Calculated properties

## CsAuSe2 (cesium gold selenide) in P4/mbm, tetragonal, at 0.5 GPa
GGA-PBEsol results
hole mass (harmonic mean over directions): 0.906 m_e

## 9R-BaGeO3
r²SCAN results
hole mass (harmonic mean over directions): 1.856 m_e
shear modulus (Hill average): 75.16 GPa
Young's modulus (Hill average): 188.6 GPa
elastic constant C11: 234.9 GPa
elastic constant C12: 80.03 GPa